Calculated properties

Within PBE0-D3(BJ), the gas-phase reaction PtF → Pt + F is found to have a R(Pt-F_LG) in the reactant, LG = leaving group of 1.880 angstrom, a total Wiberg-Mayer bond index to the leaving ligand of 0.74, a k_rel (relaxed force constant) of the bond undergoing dissociation of 385 N/m, a q_Bader(leaving ligand) in the reactant of -0.57 e and an electronic dissociation energy to unrelaxed fragments of 340 kJ/mol.